HSE06 on r²SCAN geometries run on InGaZnO4 with an amorphous structure, O atom (neighbours Zn at 2.02 Å (which has 4 O), In at 2.20 Å (6 O), In at 2.23 Å (5 O), In at 2.31 Å (6 O); 2.59 Å from the defect) at an O vacancy holding one H (charge -1; as H on metal; the missing O was bonded to 2 In and 2 Zn; nearest metals In at 2.0 Å, Zn at 2.0 Å, In at 2.5 Å, Zn at 2.8 Å and Ga at 3.6 Å) (remark: such values missed their lab check; a learned potential made the glass; it may ionize in a larger cell; metals trap two of the electrons, and in HSE06 such forms are almost never as stable as charge +1) finished: quadrupole coupling C_Q of ¹⁷O = 1.78 MHz, field-gradient asymmetry η = 0.61
transition-state theory on ωB97M-V//r²SCAN+rVV10 run on amorphous SiO2 with 4.1 OH/nm², reaction O-[C4H12NSi]* + Hf(NMe2)4 → O-Hf(NMe2)3* + [C4H12NSi]NMe2 (Hf(NMe2)4 = tetrakis(dimethylamido)hafnium) at a full inhibitor layer of bis(dimethylamino)dimethylsilane (bound by SiMe2(NMe2)2 + H* → SiC4H12N* + C2H7N; 2.1 per nm²), A = 1.45 nm², P = 10 Pa (remark: not checked against measurements; one patch of a glass that a learned potential made; the slab has a lower form; with estimated vibrations) finished: log10 of the net rate per site in s⁻¹, ignoring competing reactions (150 °C) = -15.7, log10 of the net rate per site in s⁻¹, ignoring competing reactions (250 °C) = -13.5, log10 of the net rate per site in s⁻¹, ignoring competing reactions (350 °C) = -11.9